First-principles data

DFT (PBEsol) gives LaCo₂Ge₂ (I4/mmm) (remark: without LO-TO splitting) a top zone-centre optical mode of 288 1/cm.

DFT (PBEsol) gives Rb5AuO2Te (P4/mmm) (remark: without LO-TO splitting) a top zone-centre optical mode of 585 1/cm.

MACE-MPA-0 (machine-learned potential) gives W2SO5 (P4mm) (+1.5% biaxial strain in the (110) plane) (remark: doubtful: it relaxed to a cell whose proportions differ from the given one's by over 8%; without LO-TO splitting) a top zone-centre optical mode of 1001 1/cm.

SevenNet-l3i5 (machine-learned potential) predicts that MgSnO₃ (Pnma) (using the CdSnO₃ cell parameters) (remark: without LO-TO splitting) has a top zone-centre optical mode of 574 1/cm.

HSE06 hybrid DFT gives Ti2PtAuIn2 (P-6m2) (remark: without LO-TO splitting) a top zone-centre optical mode of 260 1/cm.

r2SCAN meta-GGA predicts that W2Ta (Cmcm) (on the lattice of W2Mo) (remark: without LO-TO splitting) has a top zone-centre optical mode of 232 1/cm.

HSE06 hybrid DFT gives Na₂In₂S₃Se (C2) (remark: without LO-TO splitting) a top zone-centre optical mode of 333 1/cm.

MACE-MPA-0 (machine-learned potential) predicts that LaIrRh (Imma) (remark: without LO-TO splitting) has a top zone-centre optical mode of 210 1/cm.

PET-OMat-S (machine-learned potential) predicts that Ru₂PtAl₃ (P4/mmm) (remark: without LO-TO splitting) has a top zone-centre optical mode of 352 1/cm.

PET-OMat-S (machine-learned potential) gives OsPt₅ (Cmmm) (remark: without LO-TO splitting) a top zone-centre optical mode of 179 1/cm.

optB88-vdW gives NiSn (P2₁3) (remark: without LO-TO splitting) a top zone-centre optical mode of 190 1/cm.

r2SCAN meta-GGA gives Hg₄Se₃S (Amm2) (remark: without LO-TO splitting) a top zone-centre optical mode of 234 1/cm.

DFT (PBEsol) gives RbK₄AuSb₂ (R3̄m) (remark: without LO-TO splitting) a top zone-centre optical mode of 171 1/cm.

SevenNet-0 (machine-learned potential) gives MgNiP (P6̄m2) (remark: without LO-TO splitting) a top zone-centre optical mode of 368 1/cm.

SevenNet-0 (machine-learned potential) gives Rb₂In₂SiGe₃O₁₂ (P1) (remark: without LO-TO splitting) a top zone-centre optical mode of 931 1/cm.

HSE06 hybrid DFT gives Ca₆Sn₂O (Fm3̄m) (remark: without LO-TO splitting) a top zone-centre optical mode of 319 1/cm.